DFT results

Within GAM, rhombohedral Pd4Rh(10-11) surface (space group No. 166) (9.4 Å film) is found to have an E_vac − EF of 4.79 eV.

Within HSE06, orthorhombic W2VGeSi5(010) surface (space group No. 42) (20.4 Å film) is found to have an E_vac − EF of 4.34 eV.

Within PBEsol, a (001) film of GaInCa3 (about 8 Å thick ({110} on the underlying tetragonal axes), with Y for the outermost Ca) is found to have an E_vac − EF of 3.52 eV.

Within PBEsol, monoclinic Pt2RhGe4(010) surface (space group No. 12) (5.0 Å film) is found to have an E_vac − EF of 4.72 eV.

cubic BiAgMg(110) surface (space group No. 216) (11.7 Å film) was studied in MVS, where its E_vac − EF equals 4.09 eV.

orthorhombic Pt2Ta(001) surface (space group No. 62) (12.8 Å film) was studied in r2SCAN, where its E_vac − EF equals 4.14 eV.

Within rev-vdW-DF2, tetragonal Al2Pt2Ba(100) surface (space group No. 129) (8.9 Å film) is found to have an E_vac − EF of 3.51 eV.

A (100) film of IrY2Si2 (about 13 Å thick (on the ordered crystal's own axes), with La for the outermost Y) was studied in HISS+SOC, where its E_vac − EF equals 2.91 eV.

tetragonal NiZrHf2(110) surface (space group No. 123) (8.9 Å film) was studied in PBEsol, where its E_vac − EF equals 3.87 eV.

Within PBEsol, rhombohedral PtCoIr2(11-20) surface (space group No. 160) (6.7 Å film) is found to have an E_vac − EF of 4.89 eV.

monoclinic PtZr2Ge2(100) surface (space group No. 12) (8.9 Å film) was studied in SOGGA, where its E_vac − EF equals 4.08 eV.

A neutral S-on-Br antisite in a sheet of ZrSHBr (48-atom cell) was studied in r2SCAN+rVV10 (remark: doubtful), where its E_vac − EF equals 6.98 eV.

The (010) surface of TiTaMo4 (space group Cmmm) (14.3 Å film) was studied in r2SCAN+SOC, where its E_vac − EF equals 3.91 eV.

tetragonal Au4Rh(110) surface (space group No. 87) (13.5 Å film) was studied in PBEsol, where its E_vac − EF equals 5.28 eV.

cubic CuPdIrTi(110) surface (space group No. 216) (6.4 Å film) was studied in HSE12s, where its E_vac − EF equals 4.50 eV.

A silicon substitutional on arsenic (Si_As) in a sheet of AsP (1 in 24) was studied in GAM, where its E_vac − EF equals 4.89 eV.

A sheet of rhombohedral Ta2BSe2 (space group No. 166) (2 layers) was studied in rev-vdW-DF2, where its E_vac − EF equals 5.31 eV.

Within r2SCAN, tetragonal Zn2Au4Ce(100) surface (space group No. 139) (10.4 Å film) is found to have an E_vac − EF of 4.56 eV.

Within PBEsol, the (100) surface of CeCoGeH (space group P4/nmm) (9.9 Å film) is found to have an E_vac − EF of 3.33 eV.

The (11-20) surface of SrAu6Ge (space group R-3m) (10.3 Å film) was studied in HSE06, where its E_vac − EF equals 4.56 eV.

Within r2SCAN, orthorhombic AlGaSc(100) surface (space group No. 62) (9.9 Å film) is found to have an E_vac − EF of 2.73 eV.

The (0001) surface of Ba6Sr8Ca (space group R-3) (8.5 Å film) was studied in PBEsol, where its E_vac − EF equals 2.63 eV.

The (010) surface of PtSeTe (space group P21/m) (5.9 Å film) was studied in LDA+SOC, where its E_vac − EF equals 5.26 eV.

Within BEEF-vdW, tetragonal SnVO4(110) surface (space group No. 109) (13.9 Å film) is found to have an E_vac − EF of 5.77 eV.